Q: What does PBEsol on HSE06 geometries give for Cl on O's site next to Ta on Zr's site in monoclinic ZrO2 [P21/c] (charge +1, spin 1/2, on the O site with 3 Zr at a mean 2.09 Å, about C1 symmetry, nucleus: Cl with 1 Ta at 2.37 Å, 2 Zr at 2.45 to 2.61 Å and 3 O at 2.63 to 2.71 Å, part of the defect, 2.37 Å from the atom with the most spin)?
A: The ³⁵Cl nuclear quadrupole coupling constant e²qQ/h is -14.0 MHz and the ∫(ρ↑ − ρ↓) dV over the atom's Voronoi cell is 0.026 electrons.